When Ruddlesden-Popper barium orthoplumbate ([001]–[110] shear strain: +5.4%) is calculated with PET-OMAD-S (machine-learned potential), the total energy per atom referenced to zero strain is 6.051 meV atom⁻¹ and the tangential stress is 2.077 GPa.
We ran MACE-MPA-0 (machine-learned potential) on Pd₃AgCu₂Sn₂ (Pm, #6) ((001) in-plane biaxial strain of +1.6%) and found that its total energy per atom referenced to zero strain is 3.374 meV atom⁻¹ and its average in-plane normal stress (+ tensile, − compressive) is 2.076 GPa.
We ran SevenNet-0 (machine-learned potential) on SiC₃ (R3m, #160) ((0001) in-plane biaxial strain of -0.75%) and found that its total energy per atom referenced to zero strain is 1.862 meV atom⁻¹ and its average in-plane normal stress (+ tensile, − compressive) is -4.938 GPa.
When Zr₃Mo₃GaSn (R3, #146) (ε_[1-100] = +0.75%, uniaxial) is calculated with MACE-MPA-0 (machine-learned potential), the total energy per atom referenced to zero strain is 0.526 meV atom⁻¹ and the stress along the uniaxial loading direction (positive for tension) is 1.228 GPa.
When Ag₃Cd (Pnnm, #58) ((100) biaxial strain, ε_∥ = +1%, ε_⊥ = 0) is calculated with PET-OMat-S (machine-learned potential), the total energy per atom referenced to zero strain is 1.949 meV atom⁻¹ and the average in-plane normal stress (+ tensile, − compressive) is 1.640 GPa.
When a two-dimensional crystal of Sn₂SO (in-plane strain: +1%, biaxial) is calculated with PBEsol, the total energy per atom referenced to zero strain is 0.758 meV atom⁻¹ and the mean normal membrane stress (tension positive) is 0.392 N/m.
When CdZn₂S₃ (P3m1, #156) ((0001) in-plane biaxial strain of +1.2%) is calculated with PET-MAD-S 1.6 (machine-learned potential), the total energy per atom referenced to zero strain is 2.239 meV atom⁻¹ and the average in-plane normal stress (+ tensile, − compressive) is 1.388 GPa.
We ran PET-OMat-S+D3(BJ) (machine-learned potential) on Ba₃ZrSn₂O₉ (P4/mmm, #123) (ε_[001] = -0.5%, uniaxial) and found that its total energy per atom referenced to zero strain is 0.283 meV atom⁻¹ and its stress along the uniaxial loading direction (positive for tension) is -1.238 GPa.
We ran PBEsol on In5AlP4As2 (P3m1) (-3% biaxial strain in the (0001) plane, other dimensions held) and found that its total energy per atom referenced to zero strain is 24.77 meV atom⁻¹ and its average in-plane normal stress (+ tensile, − compressive) is -5.423 GPa.
When NaBiTi2O6 (C2/m) (+2% biaxial strain in the (100) plane) is calculated with CHGNet 0.3.0 (machine-learned potential), the total energy per atom referenced to zero strain is 4.256 meV atom⁻¹ and the average in-plane normal stress (+ tensile, − compressive) is 2.073 GPa.
We ran PET-OMAD-S (machine-learned potential) on Pd (Fm-3m) (-2% biaxial strain in the (110) plane) and found that its total energy per atom referenced to zero strain is 8.476 meV atom⁻¹ and its average in-plane normal stress (+ tensile, − compressive) is -4.642 GPa.
When ordered Ge₀.₅Si₁.₅C₃ (Cm, #8) ((010) in-plane biaxial strain of +2.4%) is calculated with r2SCAN (remark: doubtful), the total energy per atom referenced to zero strain is 9.934 meV atom⁻¹.
We ran PET-MAD-S 1.6 (machine-learned potential) on TiNbAlC (P-3m1) (+1.5% biaxial strain in the (0001) plane) and found that its total energy per atom referenced to zero strain is 5.883 meV atom⁻¹ and its average in-plane normal stress (+ tensile, − compressive) is 4.419 GPa.
When ordered Ge₀.₁₂₅Si₀.₈₇₅ (R3m, #160) ((0001) in-plane biaxial strain of -2.25%) is calculated with GFN1-xTB (tight binding), the total energy per atom referenced to zero strain is 13.09 meV atom⁻¹ and the average in-plane normal stress (+ tensile, − compressive) is -4.329 GPa.
We ran MACE-MPA-0 (machine-learned potential) on Na₂OsO₄ (P-62m, #189) ((0001) in-plane biaxial strain of -3.6%) and found that its total energy per atom referenced to zero strain is 13.04 meV atom⁻¹ and its average in-plane normal stress (+ tensile, − compressive) is -4.913 GPa.
We ran PET-OMAD-S (machine-learned potential) on ordered Sn₀.₄Ge₀.₆Se₀.₆Te₀.₄ (R3m, #160) (ε_[010] = +1.2%, uniaxial) and found that its total energy per atom referenced to zero strain is 0.481 meV atom⁻¹ and its stress along the uniaxial loading direction (positive for tension) is 0.501 GPa.